DFT results

| crystal | symmetry | system | theory | remark | cleavage energy [J/m2] |
|---|---|---|---|---|---|
| α-tin monoselenide | - | 2D slab, 4L | rev-vdW-DF2 | doubtful | 0.46 |
| yttrium monochloride (YCl) | R-3m | 2D slab, 1L | rev-vdW-DF2 | - | 0.23 |
| Bi2Sb2Se3Te3 | Cm | 2D slab, 2L | PBE+D3(BJ) | - | 0.47 |
| BiSb5Se3Te6 | Cm | 2D slab, 2L | PBE+D3(BJ) | - | 0.44 |
| Fe2AsCl | P4mm | 2D slab, 4L | rev-vdW-DF2 | - | 0.37 |
| WMoO6 | Pmn21 | 2D slab, 1L | r²SCAN+rVV10 | - | 0.42 |
| Bi3SbTe6 | Cm | 2D slab, 1L | PBE+D3(BJ) | - | 0.45 |
| Hf2ZrS6 | C2/m | 2D slab, 2L | PBE+D3(BJ) | - | 0.42 |
| SnCuO2 | P4mm | 2D slab, 3L | PBE+D3(BJ) | - | 0.39 |
| ZrSn2S6 | C2/m | 2D slab, 2L | DFT-LDA | - | 0.23 |
| orthorhombic tungsten telluride | - | 2D slab, 1L | PBE+D3(BJ) | - | 0.57 |
| Al2SeS | P63mc | 2D slab, 1L | optB88-vdW | - | 0.34 |
| NbWS4 | Cm | sheet, 1 layer | DFT-LDA | - | 0.43 |
| tungsten disulphide (WS2) | P63/mmc | 2D slab, 2L | LDA (VWN) | doubtful: it includes the strain energy of another functional's geometry | 0.21 |
| W2S3Se | Cm | sheet, 2 layers | MACE-MPA-0+D3(BJ) (machine-learned potential) | - | 0.52 |
| rhombohedral graphite (C) | R-3m | sheet, 4 layers | rVV10 | - | 0.47 |